First-principles data

| formula | system | method | quadrupole coupling constant CQ(²⁷Al) [MHz] | N↑ − N↓ in the atom's Voronoi cell [electrons] |
|---|---|---|---|---|
| theta-aluminum(III) oxide | Hf atom occupying an Al lattice site next to a missing O atom, charge 0, spin 1/2, on the Al site with 6 O at a mean 1.93 Å and the O site with 3 Al at a mean 1.79 Å, about Cs symmetry, nucleus: Al with 6 O at 1.86 to 2.02 Å, 3.21 Å from the atom with the most spin, mean of 2 alike | r2SCAN on HSE06 geometries | 3.17 | 0.002 |
| aluminium nitride | Li atom occupying an Al lattice site, charge 0, spin 1, about Cs symmetry, nucleus: Al with 4 N at 1.87 to 1.89 Å, 1.89 Å from the atom with the most spin | r2SCAN on HSE06 geometries | 3.64 | -0.003 |